First-principles data

r2SCAN+rVV10 gives the reaction O-H* + O-ZnEt* → (O)2Zn* + C2H6 (later ligand exchange; following O-H* + ZnEt2 → O-ZnEt* + C2H6; the grafted Zn is bonded to one O and one OH of the surface) on hydroxylated wurtzite ZnO(0001), with 5.6 bridging OH per nm² (1.08 nm² cell) (remark: may be largely strain; the polar slab has an unscreened field) a length of the new Zn-O bond in the product of 1.91 Å.